DFT results

formula & space group & case & observed & functional & result \\
\hline
Ta4PtB4 & #59 & - & - & GGA-PBE & magnetic moment 0.00 μB per atom \\
CoNi14In7 & Amm2 & double counting: fixed, kelvin: 300 & - & PBEsol+DMFT at 300 K with a fixed double counting, paramagnetic & paramagnet's gap by DMFT 0.0 eV; mass enhancement by DMFT 2.1; electronic heat capacity coefficient γ by DMFT, per formula unit 100.2 mJ/(mol K²); paramagnet's largest lasting local moment along one axis by DMFT 0.9 μB; largest instantaneous local moment along one axis by DMFT 1.62 μB \\
LiRh2B2 & Fddd & - & - & r²SCAN & density 5.79 g/cm³; energy above competing phases 127 meV/atom; cohesive energy 5.30 eV/atom; states at Fermi level 0.18 per eV per atom \\
KIr2B2 & I4/mmm & - & - & GGA-PBE & volume 18.7 Å³ per atom \\
NaMnO2 & Pmmn & - & NaMnO2 (monoclinic, distorted α-NaFeO2 type, C2/m): Néel temperature 45 K (with structural transition to triclinic) & r2SCAN linear response, Monte Carlo & Néel temperature by linear response 159 K \\
Zr3Pd3BeSb2 & #156 & - & - & r²SCAN & calculated band gap 0.00 eV \\
Ba2AgOsO6 & #87 & - & - & r²SCAN & volume 14.9 Å³ per atom \\
YNi2Al3 & #191 & - & - & GGA-PBE & formation energy -0.66 eV per atom \\
AgBiO2 & C2/c & - & - & HSE & calculated band gap 2.40 eV \\
stannite-type Ag2ZnGeS4 & - & - & - & r²SCAN & volume 21.4 Å³ per atom \\
ZnFe3O2(PO4)2 & #14 & - & - & r2SCAN+U & spin polarisation of a current along its best direction 0.0 %; largest altermagnetic splitting 0.00 eV; mean altermagnetic splitting 0.000 eV; lead of the best altermagnetic order over the best other -6.7 meV per magnetic atom \\
Ca2AsI & #166 & - & - & HSE & calculated band gap 2.18 eV \\